Simulation summary

DFT-r2SCAN gives the Ta$_5$Pd (101) surface (P4/mmm) (12.4 Å film) an avg. NN distance r$_{NN}$ of 2.737 Å, a height difference between the highest and lowest nuclei in the film of 11.04 Å and a min. internuclear distance of 2.617 Å.
DFT-r2SCAN predicts that the Sc$_3$SiN (100) surface (P4/mbm) (12.1 Å film) has an avg. NN distance r$_{NN}$ of 2.281 Å, a height difference between the highest and lowest nuclei in the film of 11.41 Å and a min. internuclear distance of 2.041 Å.
DFT-r2SCAN gives the Sc$_2$FeAg (110) surface (P4/mmm) (6.6 Å film) (remark: doubtful) an avg. NN distance r$_{NN}$ of 2.691 Å, a height difference between the highest and lowest nuclei in the film of 4.491 Å and a min. internuclear distance of 2.510 Å.
DFT-r2SCAN predicts that the (110) surface of MgScIrNi (F-43m) (8.8 Å film) has an avg. NN distance r$_{NN}$ of 2.605 Å, a height difference between the highest and lowest nuclei in the film of 7.048 Å and a min. internuclear distance of 2.523 Å.
DFT-HSE06 predicts that the chalcopyrite ZnSnN$_2$ (110) surface (6.7 Å film) has an avg. NN distance r$_{NN}$ of 1.979 Å, a height difference between the highest and lowest nuclei in the film of 5.199 Å and a min. internuclear distance of 1.907 Å.
DFT-r2SCAN predicts that the Au$_6$Cu$_5$ (001) surface (Immm) (17.8 Å film) has an avg. NN distance r$_{NN}$ of 2.624 Å, a height difference between the highest and lowest nuclei in the film of 16.50 Å and a min. internuclear distance of 2.582 Å.
DFT-r2SCAN predicts that the MgY$_2$Sc (110) surface (P4/mmm) (9.9 Å film) has an avg. NN distance r$_{NN}$ of 3.200 Å, a height difference between the highest and lowest nuclei in the film of 7.583 Å and a min. internuclear distance of 3.160 Å.
DFT-r2SCAN gives the Au$_3$Ag (11-20) surface (P-6m2) (8.6 Å film) an avg. NN distance r$_{NN}$ of 2.769 Å, a height difference between the highest and lowest nuclei in the film of 7.167 Å and a min. internuclear distance of 2.720 Å.
DFT-r2SCAN predicts that the (100) surface of Li2RaSiS4 (I-42m) (9.9 Å film) has an avg. NN distance r$_{NN}$ of 2.351 Å, a height difference between the highest and lowest nuclei in the film of 9.187 Å and a min. internuclear distance of 2.107 Å.
DFT-r2SCAN predicts that the Y$_2$Pt$_2$Bi (100) surface (P4/mbm) (15.8 Å film) has an avg. NN distance r$_{NN}$ of 2.880 Å, a height difference between the highest and lowest nuclei in the film of 13.96 Å and a min. internuclear distance of 2.804 Å.
DFT-r2SCAN gives the SnAs (10-10) surface (P6$_3$/mmc) (6.9 Å film) an avg. NN distance r$_{NN}$ of 2.829 Å, a height difference between the highest and lowest nuclei in the film of 5.647 Å and a min. internuclear distance of 2.828 Å.
DFT-r2SCAN predicts that the (110) surface of Ir2PtNiAl4 (P4mm) (8.3 Å film) has an avg. NN distance r$_{NN}$ of 2.510 Å, a height difference between the highest and lowest nuclei in the film of 6.622 Å and a min. internuclear distance of 2.386 Å.
DFT-r2SCAN gives the Co$_4$PtNi$_2$ (11-20) surface (R3m) (5.1 Å film) an avg. NN distance r$_{NN}$ of 2.371 Å, a height difference between the highest and lowest nuclei in the film of 4.229 Å and a min. internuclear distance of 2.306 Å.
DFT-PBEsol predicts that the Sc$_2$FeCo$_3$ (10-10) surface (P6$_3$/mmc) (12.6 Å film) has an avg. NN distance r$_{NN}$ of 2.474 Å, a height difference between the highest and lowest nuclei in the film of 11.32 Å and a min. internuclear distance of 2.309 Å.
DFT-PBEsol predicts that a film, in (0001) orientation, of Ru$_2$Co$_5$ (about 14 Å thick ({111} on the underlying cubic axes), with Ir for the outermost Ru) has an avg. NN distance r$_{NN}$ of 2.479 Å, a vertical distance between the top and bottom atoms of 12.00 Å and a substituent–host NN distance in the slab of 2.557 Å.
r2SCAN+D3(BJ) gives a sheet of TaPtTe5 (Cmcm) (2 layers) an avg. NN distance r$_{NN}$ of 2.722 Å, a vertical distance between the top and bottom atoms of 11.28 Å and a mean spacing of neighbouring layers of 6.768 Å.